The (001) surface of Sn3GeTe4 (space group P4/mmm) (ending in half a plane of SnTe over SnTe and GeTe) was studied in r2SCAN+rVV10, where its shift of the outer Sn atoms toward the vacuum, relative to the slab midplane equals -0.22 Å and its shift of the outer Te atoms toward the vacuum, relative to the slab midplane equals -0.02 Å.
Within r²SCAN, the (001) surface of Tb2Ni2Zn (space group Immm) (ending in Tb over Ni2Zn) is found to have a shift of the outer Tb atoms toward the vacuum, relative to the slab midplane of -0.16 Å.
Within r²SCAN, a (100)-oriented surface of triclinic Bi2S6O21 (space group P-1) (outermost layer 2 O (out of SO2), subsurface O (out of SO), O, S (out of SO), S (out of SO2) and 2 O) is found to have a shift of the outer O atoms toward the vacuum, relative to the slab midplane of 0.11 Å.
Within r²SCAN, a (010)-oriented surface of triclinic Ag2Mo2O7 (space group P-1) (outermost layer 2 O, subsurface O) is found to have a shift of the outer O atoms toward the vacuum, relative to the slab midplane of -0.03 Å.
A (100)-oriented surface of tetragonal Y4Ag3Au (space group P4/mmm) (outermost layer half a layer of Y, subsurface Ag3Au) was studied in r²SCAN, where its shift of the outer Y atoms toward the vacuum, relative to the slab midplane equals -0.15 Å.
A (111)-oriented surface of cubic Cs2KMoF6 (space group Fm-3m) (outermost layer half a layer of K, subsurface Cs) was studied in r2SCAN+U, where its shift of the outer K atoms toward the vacuum, relative to the slab midplane equals -0.09 Å.
A (100)-oriented surface of tetragonal Bi3O2Se3 (space group I4/mmm) (outermost layer Bi3O2Se3, subsurface Bi3O2Se3) was studied in r2SCAN+rVV10, where its shift of the outer O atoms toward the vacuum, relative to the slab midplane equals -0.23 Å.
Within r²SCAN, a (110)-oriented surface of cubic Cu7Ag (space group Fm-3m) (outermost layer half a layer of Cu, subsurface Cu3Ag) is found to have a shift of the outer Cu atoms toward the vacuum, relative to the slab midplane of -0.25 Å.
A (001)-oriented surface of tetragonal Ta4FeP (space group P4/mcc) (outermost layer half a layer of FeP, subsurface 4 Ta) was studied in r²SCAN, where its shift of the outer P atoms toward the vacuum, relative to the slab midplane equals -0.10 Å and its shift of the outer Fe atoms toward the vacuum, relative to the slab midplane equals 0.10 Å.
A (010)-oriented surface of orthorhombic LaPdSn2 (space group Cmcm) (outermost layer Sn, subsurface La) was studied in r²SCAN, where its shift of the outer Sn atoms toward the vacuum, relative to the slab midplane equals -0.03 Å.
Within r²SCAN, a (01-18)-oriented surface of delafossite CuAlO2 (space group R-3m) (outermost layer O, subsurface CuAl) is found to have a shift of the outer O atoms toward the vacuum, relative to the slab midplane of -0.03 Å.
Within r²SCAN, a (10-10)-oriented surface of hexagonal Y3Ir2PdSn3 (space group P-62m) (outermost layer half a layer of YPdSn, subsurface Sn) is found to have a shift of the outer Y atoms toward the vacuum, relative to the slab midplane of -0.31 Å, a shift of the outer Sn atoms toward the vacuum, relative to the slab midplane of 0.13 Å and a shift of the outer Pd atoms toward the vacuum, relative to the slab midplane of -0.22 Å.